compound	symmetry	method	cell volume per atom [Å3/atom]
Y2RhSi2	P4/mbm	PET-MAD-S 1.6 (machine-learned potential)	19.0
Nb$_4$Pt$_5$	I4/mmm	r²SCAN	16.3
Ca$_2$YAgSe$_4$	P2/m	GGA-PBEsol	24.2
Sr2YCu3O6	P4/mmm	GGA-PBEsol	13.5
Cd$_4$SnGe$_3$As$_8$	I$\bar{4}$m2	r²SCAN	26.2
LaPt$_3$Sb	I4mm	r²SCAN+D3(BJ)	20.7
In$_3$Ga$_3$S$_2$Te$_4$	Cm	rVV10	31.6
TaSiGe	P3$_1$12	PET-OMat-S (machine-learned potential)	15.6